Simulation summary

We ran HISS on SiWO5 (#15) and found that its theoretical widest gap near the Fermi level is 4.656 eV and its theoretical gap between filled and empty levels is 4.656 eV.
When the (11-20) surface of MgLaNi2As2 (P-3m1) (8.2 Å film) is calculated with r2SCAN+rVV10, the density of states within about 0.2 eV of the Fermi level is 0.614 states/eV per atom.
We ran HSE12s on a neutral Fe-on-Cu antisite in Ti2FeRh2CuAl2 (P-4m2) (32-atom cell) and found that its density of states within about 0.4 eV of the Fermi level is 0.228 states/eV per atom.
When the (100) surface of InAlBP3 (#31) (11.1 Å slab) is calculated with DFT-PBEsol, the theoretical smallest direct gap is 1.105 eV.